[r²SCAN ΔSCF on r²SCAN+rVV10 geometries] clean RuAl(110), C atom (in C12H13Ru; bonded to H, 2 C and Ru, and to Ru of the surface) of reacted (benzene)(1,3-cyclohexadiene)ruthenium (split into C12H13Ru (on Al and Ru) and H (on Ru)), at a coverage of 1.00/nm² (remark: not checked against measurements; other products may be lower): core-level C 1s binding-energy shift (relative to C bonded to H, 2 C and Ru in gaseous Ru(C6H6)(chd), C-C 1.42 to 1.43 Å, C-Ru 2.13 Å, after adding the adsorbate-free surface's work function) = -0.29 eV, initial-state part of the C 1s shift (relative to C bonded to H, 2 C and Ru in gaseous Ru(C6H6)(chd), C-C 1.42 to 1.43 Å, C-Ru 2.13 Å, after adding the adsorbate-free surface's work function) = 2.18 eV, final-state (screening) part of the C 1s shift (relative to C bonded to H, 2 C and Ru in gaseous Ru(C6H6)(chd), C-C 1.42 to 1.43 Å, C-Ru 2.13 Å, after adding the adsorbate-free surface's work function) = -2.47 eV
[r²SCAN+rVV10] CoCl2(10-14) + 1 CoCl2 unit, reaction Co(OCH3)* + Cl* → CoCl(OCH3)(g) at the added Co atom (originally bonded to 4 Cl), surface unit cell of 1.49 nm² (remark: not checked against measurements): energy required for desorption of the etch product = 1.87 eV
[r2SCAN meta-GGA] MoN in Pnma, Pd migration by the vacancy mechanism, on Mo's site, paired with a vacancy of Mo, axes b < c < a (remark: not checked against measurements; the perfect host can distort, which makes this less sure; a structure wasn't relaxed in its final electronic state; activation energies built on it missed their lab check): diffusion barrier along [010] = 2.62 eV, upper bound on the 3D migration barrier = 2.98 eV, E_saddle,max (solute hops) − E_min (solute–vacancy pair) = 0.95 eV
[harmonic transition-state theory on RPBE//rev-vdW-DF2] CH2OH(ads) → CHOH(ads) + H(ads) on the Ir(100) surface (remark: the saddle is mainly another motion than the bond's breaking): log10 of the forward rate coefficient in s⁻¹ at 200 °C = 11.4, log10 of the forward rate coefficient in s⁻¹ at 300 °C = 11.8, log10 of the forward rate coefficient in s⁻¹ at 400 °C = 12.0, log10 of the reverse reaction rate per site in s⁻¹ at unit coverages and 300 °C = 5.5
[r²SCAN+rVV10] wurtzite ZnO(0001) thin film sandwiched between WSi2(110) electrodes under short-circuit conditions, 8 cation planes, tetragonal WSi2 under the strain needed to match the film, sharp single-domain model (remark: this method missed its lab check; the electrode is strained by up to 5.8%; carriers spilled into the film in r2SCAN+rVV10, so barriers and fields reflect a pinned band edge, not the interface; includes any change in the interface's bonding): electron barrier change ΔΦ_n upon polarization switching (away from the electrode minus toward it) = -1.17 eV, effective screening length = -0.057 Å
[ωB97M-V/SMD//B3LYP-D4] third transition state (TS3) in the aqueous cleavage of the Si-Si bond of SiH2(SiH3)-SiH3, a cluster model of silicon, by OH⁻, 6 further explicit waters, etchant at 1 mol/L, associative path; at this point: H transfer: central Si atomic charge (IAO) = 0.84 e, IAO-derived partial atomic charge on the Si being displaced = -0.03 e
[r²SCAN+rVV10] Ge(111), with one H on each top Ge atom, etch step (*Ge)GeH3 + HCl(g) → *GeH + GeH3Cl(g) (HCl breaking the last Ge-Ge back bond), 1.25 nm² cell (remark: this method missed its lab check on barriers): forward barrier from the adsorbed state = 1.51 eV, ΔE_TS vs. isolated reactants = 1.38 eV, ΔE‡_rev (adsorbed products → TS) = 1.65 eV, overall activation barrier including desorption (largest uphill energy difference from any state to a later one) = 1.51 eV
[G0W0@ωB97X-D3(BJ)//ωB97X-D3(BJ)] gaseous AlBr3(OMe2), name: tribromo(dimethyl ether)aluminium: ionisation energy of occupied level 1, counted from the highest, degenerate levels grouped = 10.1 eV
[PBEsol + harmonic transition-state theory on rescaled r²SCAN geometries and vibrations] orthorhombic dinickel silicide in #62, Br_i diffusion, parallel to [001], the direction of highest diffusivity, at equilibrium Br replaces one Si and pushes it off its site (remark: not checked against measurements; the whole cell distorts with the interstitial, so it may depend much on the cell's size; the small cell strains the interstitial, raising its energy; the small cell strains the saddle, raising its energy; the whole cell distorts at a saddle, so it may depend much on the cell's size; one saddle of the network is mostly a move of host atoms, with an assumed prefactor; an unconverged hop may be higher; a lower path may have been missed; most of the impurity would be trapped at vacancies, so a measured diffusivity would be lower): log₁₀[D(100 °C)/(m² s⁻¹)] = -18.8, log₁₀[D(400 °C)/(m² s⁻¹)] = -13.6, log₁₀[D(800 °C)/(m² s⁻¹)] = -11.2, activation energy for diffusion from the Arrhenius slope at 400 °C = 0.86 eV, common logarithm of the diffusion frequency factor D₀ in m²/s at 400 °C = -7.2
[r²SCAN on HSE06 geometries] monoclinic zirconium(IV) oxide in #14, gallium–vacancy defect pair (Ga_Zr–V_O), charge -2, spin 1/2, on the O site with 3 Zr at a mean 2.09 Å, about C1 symmetry, nucleus: Ga with 2 O at 1.93 to 2.14 Å, part of the defect, 2.99 Å from the atom with the most spin (remark: the isotropic part lacks core polarization; in a test radical the isotropic part was over 25% off the all-electron value): A_iso(⁶⁹Ga) = -93.5 MHz, ⁶⁹Ga anisotropic hyperfine parameter b (A∥ = a + 2b) = 13.2 MHz
[r²SCAN+rVV10] β-phase Si3N4 (0001) surface with areal densities of 6.0 NH2/nm² and 6.0 NH/nm², band of the antisymmetric N-C stretch of CH3 bonded to N (2 modes per cell) at the reacting site before the step N-Hf(NH2)(NMe2)2* + NH3 → N-Hf(NH2)2(NMe2)* + HNMe2 (earlier: Hf(NMe2)4 binds at N-H and loses NMe2 as HNMe2, then NH3 replaces the grafted group's NMe2 with NH2, releasing HNMe2), 1.5 nm² supercell: mean length of the bonds involved in the stretch = 1.446 Å, k_∥ (Cartesian, interatomic, along the bond) = 20.4 eV/Å²
[HSE06 hybrid DFT] interstitial O near the orthorhombic Hf0.5Zr0.5O2(100)/amorphous SiO2 interface, 0.4 Å into the orthorhombic Hf0.5Zr0.5O2 from interface 1, bonded to 1 Hf + 2 O at charge +2, bonded to 1 Hf + 1 Si + 1 Zr at charge -2 (remark: one site in one model; the defect moves or rebonds away from this site; its depth differs with its charge; this method missed its lab check; includes rebonding): frozen-geometry +1 → 0 transition level above the valence-band top of orthorhombic Hf0.5Zr0.5O2 = 5.00 eV, relaxation energy after the vertical transition from charge +1 to 0 = 3.60 eV, ΔQ (+1/0) = 23.9 amu^½ Å
[RPBE//rev-vdW-DF2] reaction MoCp(CO)2(NO)* → Mo(CO)2(NO)* + (Cp)* on Mo(110) precovered with 6.8 O per nm², 1.75 nm² surface supercell (remark: an adsorbed state may be short-lived; DFT didn't follow the whole path; the saddle is mainly another motion than the bond's breaking): activation energy (E_a) relative to the adsorbed reactant state = 3.75 eV
[HSE06 on r²SCAN geometries] amorphous In-Zn oxide (In:Zn = 2:1), O atom (bonded to 4 In at 2.07 to 2.22 Å), defect-free, quenched sample 4 (remark: such values missed their lab check; a learned potential made the glass; the sign means little, as η is near 1): C_Q(¹⁷O) = 1.54 MHz
[PBEsol (partly with r²SCAN force constants) + T-matrix and Boltzmann transport] zinc-blende gallium monoarsenide in #216, interstitial chlorine atom, charge state +1, free-carrier scattering neglected (remark: the same calculation in r2SCAN missed its lab check on dopants that give free carriers; the defect's scattering is probably a little low; from a small supercell, whose images affect the defect strongly; rough, as an atom is too loosely held to be harmonic): lattice contribution to the thermal conductivity at 300 K with 1 × 10¹⁷ defects per cm³ = 35.9 W/mK, lattice thermal conductivity at 300 K for a defect concentration of 1 × 10¹⁸ cm⁻³ = 35.3 W/mK, lattice thermal conductivity (LTC) with 1 × 10^19 defects/cm^3 at T = 300 K = 31.2 W/mK, lattice thermal conductivity κ_L (300 K, 1e20 defects/cm³) = 19.3 W/mK, lattice thermal conductivity at 300 K for a defect concentration of 1 × 10²¹ cm⁻³ = 8.68 W/mK
[transition-state theory on RPBE] Ag/Co(0001) (single adatom, 1.5% biaxial compression) (remark: not checked against measurements; only a scale, as the barrier is under 3 kT): jump rate per path along the easiest diffusion direction at 25 °C = 2.8e+11 s⁻¹, jump rate per path along the easiest diffusion direction at 100 °C = 3.6e+11 s⁻¹, jump rate per path along the easiest diffusion direction at 250 °C = 4.7e+11 s⁻¹, jump rate per path along the easiest diffusion direction at 400 °C = 5.5e+11 s⁻¹